DFT results

Q: What does r2SCAN+rVV10 give for orthorhombic C6H6O6U in Pnnm?
A: The energy separation between the two highest valence bands is 0.00 eV.